Simulation summary

When BiOI(001) grown on BaSnO3(100) is calculated with r²SCAN+rVV10 with HSE06 band edges, the valence offset (film less substrate) is -0.812 eV and the conduction offset (film less substrate) is -1.39 eV.
We ran r²SCAN+rVV10 on the InGa3N4(010) [wurtzite (11-20)]/ZnAl2Se4(100) interface and found that its work of separation is 0.394 J/m², its shortest distance across is 2.76 Å and its interface dipole is 0.955 eV.
We ran r²SCAN+rVV10 with HSE06 band edges on AlGaN2(010) [wurtzite (10-10)] grown on ZnSiN2(100) and found that its valence offset (film less substrate) is -0.0800 eV and its conduction offset (film less substrate) is -0.571 eV.
When CuInSe2(110) grown on GaAs(110) is calculated with r²SCAN+rVV10 with HSE06 band edges, the valence offset (film less substrate) is -0.277 eV and the conduction offset (film less substrate) is -0.841 eV.
We ran r²SCAN+rVV10 with HSE06 band edges on Fm-3m LiF(100) on I-42m Cu2CdGeSe4(001) and found that its valence offset (film less substrate) is -4.63 eV and its conduction offset (film less substrate) is 6.39 eV.
We ran r²SCAN+rVV10 with HSE06 band edges on KF(100) grown on CaGeN2(001) and found that its valence offset (film less substrate) is -4.40 eV and its conduction offset (film less substrate) is -0.00750 eV.
When the ScPt(110)/InOF(011) interface is calculated with r²SCAN+rVV10, the shortest distance across is 1.95 Å and the interface dipole is -0.850 eV.
When monoclinic Ta3N (space group C2/m) is calculated with r²SCAN, the energy above competing phases is 45 meV/atom and the states at Fermi level is 0.40 per eV per atom.
When the Ge(111)/In interface is calculated with r²SCAN, the interface energy is 0.305 J/m².
When the Cu(100)/Ir2Si(100) interface, lattice match 3 is calculated with r²SCAN+rVV10, the work of separation is 3.64 J/m², the shortest distance across is 2.33 Å and the contact potential is -0.0981 eV.
When cubic ZrO2(111) grown on NaRhO2(0001) is calculated with r²SCAN+rVV10 with HSE06 band edges, the valence offset (film less substrate) is -3.46 eV and the conduction offset (film less substrate) is -1.71 eV.
When hexagonal Hf3B2N2 (space group P6_3/mmc) is calculated with r²SCAN, the density is 12.75 g/cm³, the energy above competing phases is 19 meV/atom, the cohesive energy is 7.40 eV/atom and the states at Fermi level is 0.14 per eV per atom.
When the junction between In0.9375Ga0.0625As and Al0.875Ga0.125As0.375Sb0.625 on In0.875Al0.125As(001) is calculated with HSE06 + SOC, the electron barrier from the first layer into the second is 1.16 eV, the hole barrier from the first layer into the second is -0.0769 eV, the theoretical first layer's gap is 0.322 eV and the theoretical second layer's gap is 1.40 eV.
We ran r²SCAN+rVV10 on the La2SiO5(010)/AgInTe2(001) interface and found that its work of separation is 0.708 J/m², its shortest distance across is 2.08 Å and its interface dipole is -0.940 eV.
When trigonal MgInIO6 (space group P321) is calculated with r²SCAN+rVV10, the density is 5.79 g/cm³, the energy above competing phases is -92 meV/atom and the cohesive energy is 4.05 eV/atom.
When CaBr2(100) grown on hexagonal CdSe(10-10) is calculated with r²SCAN+rVV10 with HSE06 band edges, the valence offset (film less substrate) is -1.43 eV and the conduction offset (film less substrate) is 3.00 eV.